{"compound": "Sc7Hf2", "space_group": "P-31m", "method": "DFT-HSE06", "density of states within about 0.4 eV of the Fermi energy [states/eV per atom]": 1.121, "modulus of rigidity (Hill average) [GPa]": 26.94, "modulus of elasticity (Hill average) [GPa]": 70.84, "elastic stiffness constant C11 [GPa]": 120.0, "elastic stiffness constant C12 [GPa]": 46.42, "elastic stiffness constant C13 [GPa]": 22.03}
{"compound": "Zn₂MgN₂", "space_group": "P3̄m1", "system": "(101̄1) surface, slab thickness = 7.7 Å", "method": "HSEsol", "IP [eV]": 4.51}
{"compound": "Pt3NiS8", "space_group": "R-3m", "method": "HSE06+D3", "mean atomic volume [Å³/atom]": 19.2}
{"compound": "Fe₂PbP₄O₁₄", "space_group": "P1̄", "method": "DFT-r2SCAN", "remark": "not the ground state", "largest on-site spin moment [μ_B]": 4.129}
{"compound": "Cu₃Ir₂", "space_group": "R3̄m", "system": "(101̄1) surface, slab thickness = 9.2 Å", "method": "DFT-PBEsol", "E_surf [J/m²]": 2.50}
{"compound": "tetragonal cesium perrhenate", "space_group": "I4₁/amd", "system": "(001) surface, slab thickness = 14.7 Å", "method": "DFT-r2SCAN", "E_vac − E_CBM [eV]": 3.20}
{"compound": "GaNi₂Ca", "space_group": "P6₃/mmc", "system": "(101̄0) surface, slab thickness = 10.6 Å", "method": "vdW-DF3-opt1", "workfunction [eV]": 3.74}
{"compound": "Sc₅GeS₄", "space_group": "I4/m", "method": "PET-OMat-S (machine-learned potential)", "modulus of rigidity (Hill average) [GPa]": 53.56, "modulus of elasticity (Hill average) [GPa]": 135.0, "elastic stiffness constant C11 [GPa]": 191.3, "elastic stiffness constant C12 [GPa]": 53.77, "elastic stiffness constant C13 [GPa]": 35.49, "elastic stiffness constant C33 [GPa]": 214.5}
{"compound": "ScFrSe₂", "space_group": "P6₃/mmc", "system": "(112̄0) surface, slab thickness = 4.0 Å", "method": "vdW-DF2", "remark": "doubtful: it includes the strain energy of another functional's geometry", "E_surf [J/m²]": 0.16}
{"compound": "Ga₃InP₂Sb₂", "space_group": "R3m", "system": "V_Sb[0] (next to 1 Ga and 3 In), 32-atom simulation cell, with respect to the elemental phases", "method": "DFT-PBEsol", "remark": "doubtful", "defect formation enthalpy ΔHf [eV]": 0.78}
{"compound": "YHfCo4", "space_group": "F-43m", "system": "Ca substituting for Y, 1 in 4", "method": "MS0", "density of states within about 0.4 eV of the Fermi energy [states/eV per atom]": 0.628, "spin polarisation of the electronic states near the Fermi level [%]": 2.15, "total spin magnetic moment of the cell [μ_B]": 13.44, "largest on-site spin moment [μ_B]": 1.060}
{"compound": "barium nitride hydride", "space_group": "P3̄m1", "system": "(112̄0) surface, slab thickness = 7.7 Å", "method": "DFT (LDA)", "E_vac − E_CBM [eV]": 1.08}
{"compound": "potassium permanganate", "space_group": "Pnma", "system": "(001) surface, slab thickness = 3.7 Å", "method": "HISS", "E_vac − E_CBM [eV]": 4.92}
{"compound": "RhFe₂Ti", "space_group": "F4̄3m", "system": "(110) surface, slab thickness = 6.2 Å", "method": "SCAN+rVV10", "remark": "doubtful", "workfunction [eV]": 4.65}
{"compound": "Co₃V₂", "space_group": "P2₁/m", "method": "DFT-HSE06", "theoretical bandgap [eV]": 0.00}
{"compound": "AlIn₅", "space_group": "Fmmm", "method": "DFT-r2SCAN", "density of states within about 0.4 eV of the Fermi energy [states/eV per atom]": 0.416}
{"compound": "W₂GeSi₃", "space_group": "P2₁/m", "system": "V_Si[0] (site 1 of 3), supercell size: 24 atoms", "method": "DFT-HSE06", "density of states within about 0.4 eV of the Fermi energy [states/eV per atom]": 0.287}
{"compound": "Zr2PdH2", "space_group": "I4/mmm", "system": "(100) surface, 7.9 Å film", "method": "DFT-r2SCAN", "density of states within about 0.2 eV of the Fermi energy [states/eV per atom]": 0.746}
{"compound": "Cu₂TiHfGe₄", "space_group": "P4mm", "system": "Zr_Ti, 1 of 4 replaced", "method": "DFT-PBEsol", "substitution energy [eV]": -0.51}
{"compound": "Co₈V", "space_group": "I4/mmm", "method": "MEAM (force field)", "remark": "without LO-TO splitting", "ω_max(Γ) [1/cm]": 243}
{"compound": "Mo₅W₇", "space_group": "C2/m", "system": "(100) surface, slab thickness = 13.3 Å", "method": "HSE12s", "remark": "doubtful: it includes the strain energy of another functional's geometry", "E_surf [J/m²]": 3.61}
{"compound": "Au₅Pd₆Fe", "space_group": "Cmmm", "system": "(010) surface, slab thickness = 17.9 Å", "method": "DFT-PBEsol", "E_surf [J/m²]": 1.54}
{"compound": "Al₃PdZr₂", "space_group": "R3̄m", "method": "optPBE-vdW", "density of states within about 0.4 eV of the Fermi energy [states/eV per atom]": 0.888}
{"compound": "HPbSeBr", "space_group": "C2/m", "method": "DFT (LDA)", "theoretical largest spacing between adjacent energy levels near the Fermi level [eV]": 1.550, "theoretical gap between the highest occupied and lowest unoccupied levels [eV]": 1.550}